- YAP (yttrium orthoaluminate), Ga substitutional on Al (Ga$_\text{Al}$), substitution level 1/8: HISS calculated largest gap near E$_F$ 8.430 eV, calculated energy gap between occupied and unoccupied states 8.430 eV
- Nb$_2$VC$_2$ (No. 12), (0 0 1) slab, film thickness 16.5 Å: GGA-PBEsol γ$_{surf}$ 2.9 J m⁻²